Simulation summary

- orthorhombic ordered AgCl0.5Br0.5 (010) surface (#42), d_slab = 17.7 Å: HSE06 surface energy σ 0.08 J m-2
- monoclinic CaWO4 (#13): HSE06+BSE binding energy of the first direct exciton 1.409 eV, E_opt (first bright exciton) 3.657 eV, index of refraction at 589 nm (excitons included) 2.147; vs experiment: CaWO4 (I41/a): refractive index = 1.92 (at 430 nm)
- 4Ha-TaSe2: optB88-vdW DOS within ~0.4 eV of E_F 0.687 states/eV per atom
- trigonal Ag2Mn2TiSe6 (#162): MS1 (remark: doubtful: it includes the strain energy of another functional's geometry) E_form -0.56 eV/atom